First-principles data

With r2SCAN+rVV10, we obtain for adsorbed C<sub>2</sub>H<sub>6</sub> on bare Al(111) (adsorbed as the whole molecule, 0.91 per square nanometre) a minimum non-bonding separation of adsorbate H from surface Al of 3.13 Å, a largest Δd(C-H) on adsorption of 0.003 Å and a maximum adsorption-induced C–C bond length change of -0.001 Å.